DFT results

With r2SCAN with spin–orbit coupling, we obtain for orthorhombic IrS2 [Pnma, orthorhombic] (remark: The undoped crystal's own electrons and holes change the coefficient by 10 μV/K or more up to 10¹⁸ per cm³ at 600 K and up to 10²⁰ at 900 K, and the second set's often at heavier doping and lower temperature too. Those values hang on the gap, and on giving electrons and holes the same relaxation time. r2SCAN usually makes a gap too narrow. HSE06 gives these bands a gap of 1.11 eV) a undoped conductivity over relaxation time (a, 300 K) of 2.4e-05 ×10¹⁸ per Ω m s, a undoped conductivity over relaxation time (b, 300 K) of 3.1e-05 ×10¹⁸ per Ω m s, a undoped conductivity over relaxation time (b, 600 K) of 0.037 ×10¹⁸ per Ω m s, a undoped conductivity over relaxation time (b, 900 K) of 0.49 ×10¹⁸ per Ω m s, a undoped conductivity over relaxation time (c, 300 K) of 1.3e-05 ×10¹⁸ per Ω m s and a undoped conductivity over relaxation time (c, 600 K) of 0.017 ×10¹⁸ per Ω m s.
Calculations on Sb2S3 [C2/m] with r2SCAN with spin–orbit coupling (remark: The undoped crystal's own electrons and holes change the coefficient by 10 μV/K or more up to 10¹⁸ per cm³ at 900 K, and the second set's often at heavier doping and lower temperature too. Those values hang on the gap, and on giving electrons and holes the same relaxation time. r2SCAN usually makes a gap too narrow. HSE06 gives these bands a gap of 1.69 eV) yield a undoped conductivity over relaxation time (600 K) of 3.2e-05 ×10¹⁸ per Ω m s.
Calculations on hexagonal ordered W0.875Mo0.125Se2 [P-6m2, hexagonal] with HSE06 with spin–orbit coupling yield a undoped conductivity over relaxation time (a, 600 K) of 1.3e-05 ×10¹⁸ per Ω m s and a undoped conductivity over relaxation time (c, 600 K) of 9.4e-06 ×10¹⁸ per Ω m s.
With HSE06 with spin–orbit coupling, we obtain for Ba3AlP3 [Cmce] a undoped conductivity over relaxation time (600 K) of 1.8e-05 ×10¹⁸ per Ω m s.
Calculations on orthorhombic BaYCuSeS2 [Cmcm, orthorhombic] with r2SCAN with spin–orbit coupling yield a undoped conductivity over relaxation time (600 K) of 1.1e-05 ×10¹⁸ per Ω m s.
Calculations on monoclinic AgMnO4 [P2_1/c, monoclinic] with r2SCAN with spin–orbit coupling (remark: The undoped crystal's own electrons and holes change the coefficient by 10 μV/K or more up to 10¹⁸ per cm³ at 600 K and up to 10²⁰ at 900 K, and the second set's often at heavier doping and lower temperature too. Those values hang on the gap, and on giving electrons and holes the same relaxation time. r2SCAN usually makes a gap too narrow. HSE06 gives these bands a gap of 1.41 eV) yield a undoped conductivity over relaxation time (best conducting, 300 K) of 8.2e-06 ×10¹⁸ per Ω m s, a undoped conductivity over relaxation time (second, 300 K) of 3.6e-06 ×10¹⁸ per Ω m s and a undoped conductivity over relaxation time (third, 300 K) of 1e-06 ×10¹⁸ per Ω m s.
With r2SCAN with spin–orbit coupling, we obtain for CaYCuTe2Se [Cmcm] (remark: The undoped crystal's own electrons and holes change the coefficient by 10 μV/K or more up to 10¹⁹ per cm³ at 900 K, and the second set's often at heavier doping and lower temperature too. Those values hang on the gap, and on giving electrons and holes the same relaxation time. r2SCAN usually makes a gap too narrow. HSE06 gives these bands a gap of 1.01 eV) a undoped conductivity over relaxation time (a, 300 K) of 2.8e-06 ×10¹⁸ per Ω m s and a undoped conductivity over relaxation time (b, 300 K) of 1.4e-06 ×10¹⁸ per Ω m s.
Calculations on tetragonal BaZrN2 [P4/nmm, tetragonal] with HSE06 with spin–orbit coupling yield a undoped conductivity over relaxation time (a, 900 K) of 5.6e-05 ×10¹⁸ per Ω m s and a undoped conductivity over relaxation time (c, 900 K) of 1.2e-06 ×10¹⁸ per Ω m s.
With HSE06 with spin–orbit coupling, we obtain for α-Ag3VO4 a undoped conductivity over relaxation time (best conducting, 900 K) of 6.2e-05 ×10¹⁸ per Ω m s, a undoped conductivity over relaxation time (second, 900 K) of 2.2e-05 ×10¹⁸ per Ω m s and a undoped conductivity over relaxation time (third, 900 K) of 1.9e-05 ×10¹⁸ per Ω m s.
Calculations on Sr3TeS2 [P-3m1] with HSE06 with spin–orbit coupling yield a undoped conductivity over relaxation time (a, 900 K) of 2.3e-05 ×10¹⁸ per Ω m s and a undoped conductivity over relaxation time (c, 900 K) of 1.4e-05 ×10¹⁸ per Ω m s.
With HSE06 with spin–orbit coupling, we obtain for orthorhombic LaCuMg2S4 [Cmcm, orthorhombic] a undoped conductivity over relaxation time (900 K) of 1.6e-05 ×10¹⁸ per Ω m s.
Calculations on trigonal ordered AgIn0.5Ga0.5O2 [P-3m1, trigonal] with HSE06 with spin–orbit coupling yield a undoped conductivity over relaxation time (900 K) of 0.00033 ×10¹⁸ per Ω m s.
With r2SCAN with spin–orbit coupling, we obtain for tetragonal LaTeCl [P4/nmm, tetragonal] (remark: The undoped crystal's own electrons and holes change the coefficient by 10 μV/K or more up to 10¹⁹ per cm³ at 900 K, and the second set's often at heavier doping and lower temperature too. Those values hang on the gap, and on giving electrons and holes the same relaxation time. r2SCAN usually makes a gap too narrow. HSE06 gives these bands a gap of 0.89 eV) a undoped conductivity over relaxation time (a, 300 K) of 2e-06 ×10¹⁸ per Ω m s and a undoped conductivity over relaxation time (c, 300 K) of 1.3e-06 ×10¹⁸ per Ω m s.